Simulation summary

La₅PtAu₂ [Pbam, orthorhombic]
functional: r²SCAN
unscreened Drude plasma energy: 2.20 eV
lowest principal unscreened plasma frequency: 1.81 eV
lowest volume plasmon energy Ep: 11.75 eV
−Re(ε)/Im(ε) at a wavelength of 633 nm: 0.73
fraction of incident sunlight absorbed by an opaque specimen: 34 %
fraction of daylight transmitted by a 10-nm-thick film: 33 %

AuIn₈Bi₂ [C2/m, monoclinic]
functional: r²SCAN
unscreened Drude plasma energy: 4.61 eV
lowest principal unscreened plasma frequency: 3.17 eV
lowest volume plasmon energy Ep: 10.97 eV
−Re(ε)/Im(ε) at a wavelength of 633 nm: 0.88
fraction of incident sunlight absorbed by an opaque specimen: 24 %
fraction of daylight transmitted by a 10-nm-thick film: 16 %

Sr2AgZn4Al3 [P-4m2]
functional: r²SCAN
unscreened Drude plasma energy: 5.18 eV
lowest principal unscreened plasma frequency: 4.61 eV
lowest volume plasmon energy Ep: 11.63 eV
−Re(ε)/Im(ε) at a wavelength of 633 nm: 0.53
fraction of incident sunlight absorbed by an opaque specimen: 33 %
fraction of daylight transmitted by a 10-nm-thick film: 27 %

RhPd2In3 [P4/mmm]
functional: r²SCAN
unscreened Drude plasma energy: 6.19 eV
lowest principal unscreened plasma frequency: 5.95 eV
lowest volume plasmon energy Ep: 11.86 eV
−Re(ε)/Im(ε) at a wavelength of 633 nm: 0.44
fraction of incident sunlight absorbed by an opaque specimen: 36 %
fraction of daylight transmitted by a 10-nm-thick film: 45 %

BaMgIn [P4/nmm, tetragonal]
functional: r²SCAN
unscreened Drude plasma energy: 3.24 eV
lowest principal unscreened plasma frequency: 0.97 eV
lowest volume plasmon energy Ep: 9.60 eV
fraction of incident sunlight absorbed by an opaque specimen: 47 %
fraction of daylight transmitted by a 10-nm-thick film: 31 %
spectral width of the indefinite-permittivity range: 0.23 eV

CaTi₂Al₂₀ [Fd-3m, cubic]
functional: r²SCAN
unscreened Drude plasma energy: 2.95 eV
lowest volume plasmon energy Ep: 15.78 eV
−Re(ε)/Im(ε) at a wavelength of 633 nm: 0.56
fraction of incident sunlight absorbed by an opaque specimen: 26 %
fraction of daylight transmitted by a 10-nm-thick film: 12 %
mean interband ε″ (800–2500 nm): 94

PdSiSb [P21/c]
functional: r²SCAN
unscreened Drude plasma energy: 1.62 eV
lowest principal unscreened plasma frequency: 1.54 eV
lowest volume plasmon energy Ep: 17.95 eV
fraction of incident sunlight absorbed by an opaque specimen: 43 %
fraction of daylight transmitted by a 10-nm-thick film: 12 %
spectral width of the indefinite-permittivity range: 0.00 eV

Sr2Pd3AgZn4 [P-4m2]
functional: r²SCAN
unscreened Drude plasma energy: 4.79 eV
lowest principal unscreened plasma frequency: 3.42 eV
lowest volume plasmon energy Ep: 10.25 eV
−Re(ε)/Im(ε) at a wavelength of 633 nm: 1.1
fraction of incident sunlight absorbed by an opaque specimen: 29 %
fraction of daylight transmitted by a 10-nm-thick film: 39 %

La₃Ni₂Sn₇ [Cmmm, orthorhombic]
functional: r²SCAN
unscreened Drude plasma energy: 3.30 eV
lowest principal unscreened plasma frequency: 2.32 eV
lowest volume plasmon energy Ep: 13.35 eV
−Re(ε)/Im(ε) at a wavelength of 633 nm: 0.10
fraction of incident sunlight absorbed by an opaque specimen: 40 %
fraction of daylight transmitted by a 10-nm-thick film: 23 %

Pt₃CuBe₂ [P4/mmm, tetragonal]
functional: r²SCAN
unscreened Drude plasma energy: 6.36 eV
lowest volume plasmon energy Ep: 22.25 eV
−Re(ε)/Im(ε) at a wavelength of 633 nm: 0.05
fraction of incident sunlight absorbed by an opaque specimen: 37 %
fraction of daylight transmitted by a 10-nm-thick film: 21 %
spectral width of the indefinite-permittivity range: 0.00 eV

Sr₂AgSi [R3m, rhombohedral]
functional: r2SCAN+rVV10
unscreened Drude plasma energy: 2.60 eV
lowest principal unscreened plasma frequency: 1.98 eV
lowest volume plasmon energy Ep: 8.49 eV
fraction of incident sunlight absorbed by an opaque specimen: 53 %
fraction of daylight transmitted by a 10-nm-thick film: 44 %
spectral width of the indefinite-permittivity range: 0.00 eV

Sr₂Mg₅Al₅ [Pmmm, orthorhombic]
functional: r²SCAN
unscreened Drude plasma energy: 5.00 eV
lowest principal unscreened plasma frequency: 4.10 eV
lowest volume plasmon energy Ep: 11.76 eV
−Re(ε)/Im(ε) at a wavelength of 633 nm: 0.41
fraction of incident sunlight absorbed by an opaque specimen: 31 %
fraction of daylight transmitted by a 10-nm-thick film: 18 %

YCu₅Al₇ [Imm2, orthorhombic]
functional: r²SCAN
unscreened Drude plasma energy: 4.72 eV
lowest principal unscreened plasma frequency: 4.09 eV
lowest volume plasmon energy Ep: 16.01 eV
fraction of incident sunlight absorbed by an opaque specimen: 36 %
fraction of daylight transmitted by a 10-nm-thick film: 14 %
spectral width of the indefinite-permittivity range: 0.00 eV

Ca2Mg3Au2 [C2/m]
functional: r²SCAN
unscreened Drude plasma energy: 4.67 eV
lowest principal unscreened plasma frequency: 3.72 eV
lowest volume plasmon energy Ep: 8.99 eV
−Re(ε)/Im(ε) at a wavelength of 633 nm: 1.2
fraction of incident sunlight absorbed by an opaque specimen: 25 %
fraction of daylight transmitted by a 10-nm-thick film: 35 %

PdPtP [Pnma, orthorhombic]
functional: r²SCAN
unscreened Drude plasma energy: 3.41 eV
lowest principal unscreened plasma frequency: 3.36 eV
lowest volume plasmon energy Ep: 18.89 eV
−Re(ε)/Im(ε) at a wavelength of 633 nm: 0.18
fraction of incident sunlight absorbed by an opaque specimen: 41 %
fraction of daylight transmitted by a 10-nm-thick film: 24 %

Y₆Pt₂In [Immm, orthorhombic]
functional: r²SCAN
unscreened Drude plasma energy: 1.66 eV
lowest volume plasmon energy Ep: 12.48 eV
−Re(ε)/Im(ε) at a wavelength of 633 nm: 0.25
fraction of incident sunlight absorbed by an opaque specimen: 44 %
fraction of daylight transmitted by a 10-nm-thick film: 31 %
spectral width of the indefinite-permittivity range: 0.00 eV